Computed values

| crystal | symmetry | system | theory | remark | result |
|---|---|---|---|---|---|
| amorphous 1:1:2 indium-gallium-zinc oxide | - | O atom (bonded to 1 Ga and 2 Zn at 1.82 to 1.93 Å), defect-free, quenched sample 2 | LAK on r2SCAN geometries | such values missed their lab check; a learned potential made the glass | quadrupole coupling C_Q of ¹⁷O 3.31 MHz |
| first intermediate in the aqueous cleavage of the Si-Si bond of Si(OH)-Si under the dimer of a nine-atom cage cut from Si(100) and capped with H (a cluster model of silicon) by F⁻ | - | 3 further explicit waters, etchant at 1 mol/L, associative path; at this point: adduct | B3LYP-D4/C-PCM | - | Si-Si distance (bond to the leaving group) 2.471 Å; Si-F distance (new bond) 1.843 Å; angle between the new bond and the bond to the leaving group 176 degrees |
| elementary step CCCCC* + * → CCC* + C2* on Mo(110) | - | - | harmonic transition-state theory on r2SCAN+rVV10//rev-vdW-DF2 | the same calculation in rev-vdW-DF2 missed its lab check on barriers | log10 of the forward rate constant in s⁻¹ (200 °C) 7.1; log10 of the forward rate constant in s⁻¹ (300 °C) 8.2; log10 of the forward rate constant in s⁻¹ (400 °C) 9.0; log10 of the backward rate constant in s⁻¹ (300 °C, per site at unit coverages) -0.2 |
| gas-phase reaction of PtCl2(CO)2 with CH3CH(CH3)OH to form Pt(CH3CH(CH3)O)Cl(CO)2 by proton transfer and HCl elimination | - | - | r2SCAN-D4//ωB97X-D3(BJ) | the same calculation in ωB97M-V missed its lab check on activation energies | transition-state enthalpy at 298 K (relative to the separated reactants, singlet path, step 2 of 2) 73.9 kJ/mol |
| gaseous AuO | - | name: gold monoxide | binary-encounter-Bethe (BEB) theory on Hartree-Fock orbitals with an ωB97M-V threshold | not checked against measurements; Hartree-Fock's electronic state may differ from DFT's | total electron-impact ionization cross section at 10 eV 0.0119 Å²; total electron-impact ionization cross section at 12 eV 0.199 Å²; total electron-impact ionization cross section at 15 eV 0.876 Å²; total electron-impact ionization cross section at 20 eV 2.43 Å²; total electron-impact ionization cross section at 30 eV 4.60 Å²; total electron-impact ionization cross section at 50 eV 6.48 Å² |
| Si(100)-(2×1), with one H on each dimer atom | - | band of the rock of CH3 bonded to Si (mixed with the antisymmetric Si-C stretch of CH3 bonded to Si; the 3rd highest in wavenumber of 3 such; 3 modes per cell) at the reacting site after the step Si-H* + SiMe3Cl → Si-SiMe3* + HCl, 1.2 nm² cell | rev-vdW-DF2 | not checked against measurements; the product may have lower forms | infrared intensity (per cell, field normal to the surface) 0.1 km/mol |
| AlMe3 adsorbed on chlorinated α-Al2O3(0001), with 5.1 terminal Cl and 5.1 bridging OH per nm² | - | coverage 0.73 per nm², reacted: split into AlC2H6Cl (with Cl from the surface, on Cl) and CH3 (on Al), 1 Al-C bond opened | HSE06-D3//r2SCAN+rVV10 | not checked against measurements; counts from the monomer, though the vapour can be largely dimers; other products may be lower | reactive adsorption energy from the gas (negative if exothermic) -1.00 eV |
| amorphous WO3 surface bearing 4.1 OH groups per square nanometer, a model of the native oxide on W metal | - | reaction MoCl5 → MoCl4* + Cl* at a full inhibitor layer of bis(dimethylamino)dimethylsilane (bound by SiMe2(NMe2)2 + 2 H* → SiC4H13N* + C2H7N; 2.0 per nm²), less one molecule per cell,, 1.46 nm² cell, gas at 10 Pa | transition-state theory on r2SCAN+rVV10 | not checked against measurements; an unconfirmed saddle; one patch of a glass that a learned potential made; with estimated vibrations | log10 of the prefactor of the reaction from the adsorbed state in s⁻¹ (400 °C) 13.2; log10 of the rate constant of the reaction from the adsorbed state in s⁻¹ (400 °C) 5.6 |
| MoBr adsorbed on Si-terminated tetragonal MoSi2(112) precovered with 12.1 O per nm² | - | 1.24 nm² cell | r2SCAN+rVV10//rev-vdW-DF2 | the same calculation in rev-vdW-DF2 missed its lab check on clean surfaces; the surface itself rearranges; the layer rearranges into a higher form than its reference, and a lower one may exist; the layer has a lower arrangement that the search missed; may include a further rebuilding of the surface | formation energy (against Mo(s), HBr(g) and H2(g)) -0.44 eV; change in adsorption energy from the clean surface (positive if weaker) 1.30 eV |
| gas-phase reaction PH2(NCO) → PH2 + NCO | - | - | ωB97M-V//PBE0-D3(BJ) | not checked against measurements | bond dissociation enthalpy at 298 K 352.1 kJ/mol; Gibbs energy of reaction at 298 K and 1 bar 308 kJ/mol; Gibbs energy of reaction at 500 K and 1 bar 276 kJ/mol; Gibbs energy of reaction at 700 K and 1 bar 245 kJ/mol |
| Ir | Fm-3m | Sb on Ir's site at the intrinsic stacking fault on (111) | r2SCAN | not checked against measurements | segregation energy (on the site nearest the fault plane, negative if bound) -0.273 eV |
| In DB (neighbors: 2 P, 1 O) near the HfO2/InP(001) interface (In-terminated InP) | - | 0.9 Å into the InP from interface 2, the lower cation-terminated (001) face of InP against HfO2, total charge 0, reaction: In• + H2 → In-H + H | HISS | one path at one site in one model; the dangling bond's spin starts on another atom; the released atom ends up bonded, not free; not checked against measurements | energy of the initial state relative to the neutral dangling bond alone and H2 in the gas -0.04 eV; energy of the transition state relative to the neutral dangling bond alone and H2 in the gas 1.91 eV; energy of the final state relative to the neutral dangling bond alone and H2 in the gas 1.09 eV; reaction energy from separated reactants to separated products 1.87 eV |